Computed values

scalar-relativistic LDA run on free pair of neutral hafnium and thallium atoms, lowest electronic state found, relative to the separated-atom limit (remark: not checked against measurements) finished: interatomic potential at 1 Å = 321.9 eV, interatomic potential at 1.1 Å = 204.1 eV
HSE06 run on near-interface V_C at the polar faces of 4H-SiC under nitrided SiO2, 3.2 Å into the 4H-SiC from interface 2, the C face, (000-1), of 4H-SiC against nitrided SiO2, at a site bonded to 4 Si, Fermi level at the VBM of 4H-SiC, against graphite (remark: one site in one model; not converged with the cell's size; not checked against measurements) finished: defect formation energy in charge state +2 = 1.00 eV
DD-PBE0 on HSE06 geometries run on 4H-SiC (No. 186), vanadium dopant on a silicon site complexed with a magnesium dopant on a silicon site, 4H polytype, charge 0, spin 1/2, on the hexagonal site of Si and the quasi-cubic site of Si, about C1 symmetry, nucleus: Mg with 4 C at 2.06 to 2.16 Å, part of the defect, 2.16 Å from the atom with the most spin finished: ²⁵Mg nuclear quadrupole coupling constant = -12.2 MHz, atomic spin population (Voronoi partitioning) = 0.048 electrons
PBEsol + non-self-consistent spin-orbit coupling on rescaled r2SCAN geometries run on Pt2Si (I4/mmm), free-standing 0.33 nm thick (101) film, 3 atomic layers, both faces Pt-terminated and cut 0.82 Å above the next Si layer finished: Fermi-level DOS per atom = 0.468 states/(eV atom)
PBEsol run on Si0.5Ge0.5(100) with every dimer's Si capped by OH and its Ge by H, the OH groups on alternate sides of the row, band of the Ge-H stretch of GeH bonded to three Si (one mode per cell) at the reacting site before the step O-H* + HfCl4 → O-HfCl3* + HCl, 1.2 nm² surface cell (remark: one random arrangement of the alloy) finished: mean bond length ⟨r⟩ of the stretching bonds = 1.551 angstrom
transition-state theory with Eckart tunneling on r2SCAN-D4//ωB97X-D3(BJ) run on gas-phase silylation NiCp(NO) + SiH4 → Ni(SiH3)(NO) + CpH (remark: not checked against measurements; spin-contaminated) finished: log10 of the high-pressure-limit rate constant (cm³ molecule⁻¹ s⁻¹) at 100 °C = -35.7, log10 of the high-pressure-limit rate constant (cm³ molecule⁻¹ s⁻¹) at 200 °C = -29.4, log10 of the high-pressure-limit rate constant (cm³ molecule⁻¹ s⁻¹) at 300 °C = -25.3, log10 of the high-pressure-limit rate constant (cm³ molecule⁻¹ s⁻¹) at 400 °C = -22.6
r2SCAN run on ZnO, interstitial hydrogen atom complexed with a fluorine dopant on an oxygen site (H_i–F_O), total magnetic moment 1 μB for q = +1 and 0 μB for q = 0 (remark: one charge is never the lowest (negative U); the pair isn't bound at some charges; such values missed their lab check) finished: lattice relaxation energy in charge state 0, starting from the relaxed structure of charge state +1 = 0.77 eV
r2SCAN run on a Ga dangling bond (backed by three N) with added NH2 near the interface of Si3N4 on the polar faces of Al0.25Ga0.75N, 0.6 Å into the Al0.25Ga0.75N from interface 1, the metal face, (0001), of Al0.25Ga0.75N against Si3N4 (remark: one site in one model; the passivant also bonds to other atoms; its depth differs with its charge; this method missed its lab check) finished: length of the N-H bond, charge 0 = 1.019 angstrom, harmonic N-H stretch frequency at charge 0 = 3407 1/cm, anharmonic N–H stretching frequency, charge state 0 = 3234 1/cm, harmonic vibrational frequency of the N-D stretch, charge 0 = 2489 1/cm, anharmonic N-deuterium stretching vibrational frequency in the 0 charge state = 2397 1/cm